DFT results

When Al1 Mn2 W1 (space group P4/mmm, No. 123) (at the lattice parameters of WMn₂In) is calculated with GGA-PBEsol, the avg. NN distance rNN is 2.606 Å and the mean distance between the aluminum site and the 14 closest atoms is 2.831 Å.
When Mg1 S4 Te1 Zn4 (space group I4̄m2, No. 119) (at the lattice parameters of MgCd₄S₄Te) is calculated with r²SCAN, the avg. NN distance rNN is 2.559 Å and the mean distance between the zinc site and the 4 closest atoms is 2.584 Å.
When In3 Pd2 Y3 (space group P6̄2m, No. 189) (-2.4% biaxial (0001) strain at constant perpendicular cell length) is calculated with r²SCAN, the avg. NN distance rNN is 2.919 Å, the d_min(Y–first shell) is 2.902 Å and the distance from Y to its farthest first-shell neighbor is 2.902 Å.
We ran r²SCAN on Ni1 Pt3 Si8 (space group Pm3̄m, No. 221) (+2.4% biaxial (110) strain at constant perpendicular cell length) and found that its avg. NN distance rNN is 2.443 Å, its d_min(Ni–first shell) is 2.416 Å and its distance from Ni to its farthest first-shell neighbor is 2.418 Å.
When Hg1 Mn2 Pb1 Te4 (space group C2/m, No. 12) (at the lattice parameters of HgPbZn₂Te₄) is calculated with r²SCAN, the avg. NN distance rNN is 2.927 Å and the mean distance between the manganese site and the 6 closest atoms is 2.877 Å.
We ran r²SCAN on Hf₂TlC MAX phase (+3% strain along the [0001] axis, no transverse cell relaxation) and found that its avg. NN distance rNN is 2.509 Å, its d_min(Hf–first shell) is 2.274 Å and its distance from Hf to its farthest first-shell neighbor is 2.274 Å.
When Ag3 Pd3 Sn2 (space group R3m, No. 160) (strained +4.5% in shear between [0001] and [11̄00]) is calculated with r²SCAN, the avg. NN distance rNN is 2.768 Å, the d_min(Sn–first shell) is 2.745 Å and the distance from Sn to its farthest first-shell neighbor is 3.374 Å.
When Al2 As1 Ga4 N3 P2 (space group R3, No. 146) (+2.4% biaxial (0001) strain at constant perpendicular cell length) is calculated with r²SCAN, the avg. NN distance rNN is 2.098 Å, the d_min(Al–first shell) is 2.071 Å and the distance from Al to its farthest first-shell neighbor is 2.091 Å.
When Ba1 Rh1 Si1 (space group P2₁3, No. 198) (-3% biaxial (110) strain at constant perpendicular cell length) is calculated with r²SCAN, the avg. NN distance rNN is 2.540 Å, the d_min(Si–first shell) is 2.324 Å and the distance from Si to its farthest first-shell neighbor is 2.345 Å.
We ran HSE on Cd5S3Se2 (space group Immm) (+2.25% shear strain between [001] and [100]) and found that its avg. NN distance rNN is 2.715 Å, its d_min(Cd–first shell) is 2.692 Å and its distance from Cd to its farthest first-shell neighbor is 2.901 Å.
We ran r²SCAN+rVV10 on PtC (space group R-3m) (on the lattice of PtB) and found that its avg. NN distance rNN is 1.925 Å and its mean distance between the carbon site and the 7 closest atoms is 2.374 Å.
When Ta4Co7Ag (space group R-3m) (-3% uniaxial strain along [1-100], other dimensions held) is calculated with r²SCAN, the avg. NN distance rNN is 2.469 Å, the d_min(Co–first shell) is 2.313 Å and the distance from Co to its farthest first-shell neighbor is 2.531 Å.